DFT results

crystal & system & theory & remark & result \\
\hline
H2S adsorbate on the clean (10-10) surface of ruthenium & undissociated, 1.09 molecules/nm² & rev-vdW-DF2 & at best metastable, as a reacted form is lower in r2SCAN+rVV10 & shortest S-Ru bond length between adsorbate and surface 2.33 Å \\
Cu in place of one Si atom 0.5 Å below the Si-terminated tetragonal MoSi2(112) surface & - & r2SCAN+rVV10 on rescaled rev-vdW-DF2 geometries & the same calculation in rev-vdW-DF2 missed its lab check on pure metals & ΔE_sub (Cu from Cu(s), Si to Si(s)) 0.49 eV; solute segregation energy (zero at the corresponding site 4.4 Å deep, negative where this site is more stable) -1.30 eV \\
gas-phase DEA channel CoF(NH2) + e⁻ → CoF + NH2⁻ & - & PBE0-D3(BJ)//ωB97X-D3(BJ) & not checked against measurements; a ground state's spin is unsure & thermodynamic threshold (T = 0 K) 2.99 eV \\
scission of surface-bound C2H4 to 2 surface CH2 on the silicon-terminated (112) facet of tetragonal WSi2 & - & rev-vdW-DF2 & not checked against measurements; the surface itself rearranges & reaction energy for separately adsorbed reactants and products 0.13 eV \\
AlN & Ru incorporated on the Al sublattice, total spin moment of 1 μB in the 0 charge state and 2 μB in the -1 charge state & HSE06 + one-dimensional multiphonon theory & the spin is unsure; other routes probably dominate; such values missed their lab check badly, and real capture can be far faster & direct multiphonon-emission cross section for conduction-band electron capture at 300 K, q = 0 1.4e-22 cm²; direct multiphonon-emission cross section for conduction-band electron capture at 150 K, q = 0 1.1e-22 cm²; direct multiphonon-emission cross section for conduction-band electron capture at 450 K, q = 0 2.9e-22 cm²; Cn (300 K, direct multiphonon capture, defect charge q = 0 before capture) 3e-15 cm³/s; Eσ for electron capture near 300 K, initial charge state q = 0 0.03 eV \\
Mg and Mo co-doped wurtzite AlN (12.5% and 4.17% of cation sites, respectively) & fully relaxed, single Al40Mg6Mo2N48 SQS, single domain & r2SCAN+rVV10 & not checked against measurements & piezoelectric constant e33 1.87 C/m²; piezoelectric constant e31 -0.60 C/m²; piezoelectric constant e15 -0.27 C/m²; e31,f -1.30 C/m² \\
bare monoclinic-phase HfO2 (-111) substrate & S atom (in C2H5S; bonded to C, and to Hf of the surface; accepting an H bond from O) of reacted EtSH (split into C2H5S (on Hf) and H (on O)), surface coverage 0.76 nm⁻² & r2SCAN ΔSCF on r2SCAN+rVV10 geometries & its lab check passed, but had no case like this; other products may be lower & S 2p3/2 binding energy (referenced to the vacuum level of the adsorbate-free surface, calibrated to one measured line) 166.48 eV \\
S diffusion along the Σ3 (111)[1-10] symmetric tilt grain boundary in fcc Cu & - & PBEsol & the same calculation in r2SCAN missed its lab check & migration energy of the S–vacancy pair on Cu sites along [1-10] 0.75 eV; migration energy of the S–vacancy pair on Cu sites along [11-2] 0.75 eV; diffusion barrier of the S interstitial or interstitialcy along [1-10] 0.43 eV; diffusion barrier of the S interstitial or interstitialcy along [11-2] 0.43 eV \\
the reaction CH2C(CH2)NC(CH2)N* → CH2C(CH2)N* + CH2CN* on Ni-terminated δ-Ni2Si(100) (axes b < a < c) & - & optB88-vdW//rev-vdW-DF2 & not checked against measurements & reaction energy for separately adsorbed reactants and products -0.50 eV \\
the gas-phase protolysis TaBr5 + N2H4 → Ta(NH2NH)Br4 + HBr & - & PW6B95-D3(BJ)//ωB97X-D3(BJ) & the same calculation in ωB97M-V missed its lab check on transition metals' reaction enthalpies & ΔrH(298 K) -29.3 kJ/mol \\
amorphous Si3N4 with 4.3 NH2 and 4.3 NH per nm² & reaction N-H* + Ru(PhEt)(Et-chd) → N-Ru(PhEt)(Et-chd·H)* (Ru(PhEt)(Et-chd) = (1-ethyl-1,4-cyclohexadiene)(ethylbenzene)ruthenium), 1.16 nm² cell & r2SCAN+rVV10 & this method missed its lab check on barriers; a lower path may exist; crowded by its periodic images; its edge-sharing tetrahedra may be unusually reactive; one patch of a glass that a learned potential made; the slab has a lower form & transition-state energy relative to the adsorbed state 1.81 eV \\
amorphous In-Ga-Zn oxide (In:Ga:Zn = 2:2:1) & O atom (bonded to 3 In and 1 Ga; to 2 In and 1 Ga without the defect; 3.49 Å from the defect) at interstitial H (charge +1; as a hydroxyl; nearest metals Zn at 2.3 Å, In at 2.5 Å, Zn at 2.6 Å, In at 2.6 Å and In at 2.8 Å) & r2SCAN & such values missed their lab check; a learned potential made the glass & oxygen-17 quadrupolar coupling C_Q -3.61 MHz; η (EFG) 0.84 \\